Computed values

| Crystal | Symmetry | Method | Result | experiment |
|---|---|---|---|---|
| ZrNI | P4/nmm | r2SCAN+D3(BJ) | density 5.832 g/cm³; average nearest-neighbor distance ⟨dNN⟩ 2.531 angstrom; a-axis lattice constant 3.788 angstrom; c 9.212 angstrom; mean distance between the zirconium site and the 4 closest atoms 2.128 angstrom | ZrNI (FeOCl type, Pmmn): density = 5.31 g/cm³ (X-ray density, X-ray powder diffraction) |
| GeHfSe8Si2 | Cmm2, no. 35 | r²SCAN | density 5.628 g/cm³; average nearest-neighbor distance ⟨dNN⟩ 2.464 angstrom; a-axis lattice constant 8.514 angstrom; cell length b 8.612 angstrom; c 7.557 angstrom; average distance from the Se site to the atoms in its nearest-neighbour shell 2.599 angstrom | - |
| Hf3N4 | R-3m, no. 166 | r²SCAN | density 11.80 g/cm³; average nearest-neighbor distance ⟨dNN⟩ 2.123 angstrom; a-axis lattice constant 3.386 angstrom; c 25.14 angstrom; shortest distance between hafnium and a neighbouring atom 2.024 angstrom | Hf3N4 (cubic (c-Hf3N4), I-43d): density = 13.06 g/cm³ |
| Ag3Cu | P4/mmm, no. 123 | r²SCAN | density 10.16 g/cm³; average nearest-neighbor distance ⟨dNN⟩ 2.730 angstrom; a-axis lattice constant 2.877 angstrom; c 7.649 angstrom; mean distance between the silver site and the 12 closest atoms 2.847 angstrom | - |
| IrMoTaV | F-43m, no. 216 | r²SCAN | density 14.26 g/cm³; average nearest-neighbor distance ⟨dNN⟩ 2.699 angstrom; a-axis lattice constant 6.234 angstrom; mean distance between the iridium site and the 8 closest atoms 2.699 angstrom | - |
| Al2InSrZn | Imm2, no. 44 | r²SCAN | density 4.737 g/cm³; average nearest-neighbor distance ⟨dNN⟩ 2.770 angstrom; a-axis lattice constant 4.404 angstrom; cell length b 4.413 angstrom; c 11.61 angstrom; average distance from the Al site to the atoms in its nearest-neighbour shell 2.734 angstrom | - |
| Se4TaTe4W3 | Pmm2, no. 25 | r2SCAN+rVV10 | density 9.104 g/cm³; average nearest-neighbor distance ⟨dNN⟩ 2.601 angstrom; a-axis lattice constant 3.460 angstrom; cell length b 13.69 angstrom; c 6.002 angstrom; mean distance between the tantalum site and the 6 closest atoms 2.645 angstrom | - |
| S5SeSn2V | P3m1, no. 156 | rVV10 | density 4.345 g/cm³; average nearest-neighbor distance ⟨dNN⟩ 2.560 angstrom; a-axis lattice constant 3.642 angstrom; c 17.55 angstrom; mean distance between the vanadium site and the 6 closest atoms 2.519 angstrom | - |